Computed values

Within PET-OMat-S (machine-learned potential), cubic PtSiC (F4̄3m) is found to have a lowest zone-centre optic mode frequency (negative when imaginary) of 162.6 1/cm.

orthorhombic BC₂N (Pmm2) was studied in PBE, where its formation energy from the elements equals -0.16 eV/atom.

Within WC, cubic HfZrMo₄ (F4̄3m) (under 5 GPa pressure) is found to have a calculated bandgap of 0.00 eV.

A 2D sheet of BePS₃ was studied in revPBE, where its calculated minimum direct energy gap equals 2.181 eV.